According to transition-state theory on optB88-vdW//r²SCAN+rVV10, the reaction O-H* + MoOCl4 → O-MoOCl3* + HCl at a full inhibitor layer of (dimethylamino)trimethylsilane (bound by SiMe3(NMe2) + H* → SiC3H9* + C2H7N; 2.8 per nm²) on a-SiO$_2$ slab with 4.1 surface OH per nm² (supercell area 1.45 nm², p$_{gas}$ = 10 Pa) (remark: not checked against measurements; one patch of a glass that a learned potential made; the slab has a lower form; with estimated vibrations) has a log10 of the net rate per site in s⁻¹, ignoring competing reactions (250 °C) of -16.4, a log10 of the net rate per site in s⁻¹, ignoring competing reactions (400 °C) of -13.0 and a log10 of the net rate per site in s⁻¹, ignoring competing reactions (550 °C) of -10.8. According to r²SCAN, an O atom (bonded to 2 In and 1 Zn; 3.95 Å from the defect) at interstitial H (charge -1; as a hydroxyl; nearest metals Ga at 2.4 Å, Zn at 2.7 Å, In at 2.7 Å, In at 2.9 Å and Ga at 2.9 Å) in low-density non-crystalline InGaZnO$_4$ (mass density 4.75 g/cm³) (remark: not checked against measurements; a learned potential made the glass; it may ionize in a larger cell; metals trap two of the electrons, and in HSE06 such forms are almost never as stable as charge +1; without the cell's charged background, about 0.2 eV higher per unit of positive charge; with the core hole its sign may differ) has an initial-state O 1s binding-energy shift (relative to its element's mean in the defect-free film) of -0.94 eV and an initial-state O 1s binding-energy shift (relative to the same atom without the defect) of 0.03 eV.